Computed values

formula; symmetry; functional; result
tetragonal As4Ca2MgNi3; P-4m2, #115; r²SCAN; average interband dielectric loss factor ε″ over the 800–2500 nm band 28
tetragonal As2HfZr2; P4/mbm, #127; r²SCAN; "Hf 5d contribution to N(EF) in states per eV per Hf atom 0.66; Zr 4d contribution to N(EF) in states per eV per Zr atom 0.45; As 4s contribution to N(EF) in states per eV per As atom 0.011; As 4p contribution to N(EF) in states per eV per As atom 0.076"
orthorhombic Fe3Ge; Pmmn, #59; r²SCAN; formation energy per atom 0.0 eV/atom
SrMg2Bi2; C2/m; r2SCAN shifted to the HSE06 gap+SOC; "calculated absorption onset relative to the band gap 0.42 eV; threshold energy for direct absorption of 10 per micrometer 1.50 eV; direct absorption coefficient at 589 nm 33 per μm; ideal solar cell efficiency for a 0.5 μm thick absorber with direct absorption only 0.3 %"
orthorhombic F2KNO; Pnma, #62; r²SCAN; "C44 9.7 GPa; C55 7.1 GPa; C66 12.9 GPa"
triclinic Al2MgSeTe3; P1, #1; r2SCAN+SOC; r2SCAN band gap with spin-orbit coupling 2.42 eV
trigonal NaO4PRa; P3m1, #156; r²SCAN; "electron eff. mass (ab plane) 0.46 m_0; me* along c 0.44 m_0"
monoclinic Ce2K3S6Th; C2/m, #12; r2SCAN+rVV10; magnitude of the spin contribution to the cerium magnetic moment in the presence of SOC 1.08 Bohr magnetons
hexagonal Ru3Sc5; P63/mcm, #193; r²SCAN; "bare Drude plasma energy 2.66 eV; smallest eigenvalue of the unscreened plasma frequency tensor 2.20 eV; position of the lowest plasmon resonance 9.97 eV; solar absorptance of an opaque sample 41 %; visible light transmittance of a 10 nm film 16 %; hyperbolic bandwidth 0.00 eV"
monoclinic Cs5F6K; C2/m, #12; r²SCAN; "density of states effective mass for electrons 0.45 m_0; effective conduction band density of states (300 K) 7.5e+18 cm^-3; splitting between the lowest and second-lowest conduction bands 0.98 eV; mh 3.3 m_0; DOS effective mass m*_DOS (holes) 10 m_0; 300 K effective density of valence-band states NV 8.3e+20 cm^-3"
La2Ag2Sn; P4/mbm; r²SCAN; calculated band gap 0.0 eV
trigonal CrGdO6Te; P-31c, #163; r2SCAN+U shifted to the HSE06 gap; "n(0) 1.95; optical permittivity ε_opt 3.82; 589 nm refractive index 1.99; long-wavelength Δn 0.074; birefringence at a wavelength of 589 nm 0.081; Abbe number 39"
orthorhombic Cm3PS2; Immm, #71; HSE; calculated band gap 0.0 eV
EuSn2P2; R-3m; r2SCAN+rVV10; "L* 72; color coordinate a* 0.00; CIELAB b* -5; CIELAB chroma 5"
Ba2Pt6BAs; R-3m; r²SCAN; "Ba 5d contribution to N(EF) in states per eV per Ba atom 0.27; Pt 5d contribution to N(EF) in states per eV per Pt atom 0.43; B 2p contribution to N(EF) in states per eV per B atom 0.26; As 4s contribution to N(EF) in states per eV per As atom 0.016; As 4p contribution to N(EF) in states per eV per As atom 0.28"
orthorhombic AlSc3Zn; Cmcm, #63; r²SCAN; "ρ × λ (worst axis) 35.3 ×10⁻¹⁶ Ω m²; spin polarization P of the electric current 8 %"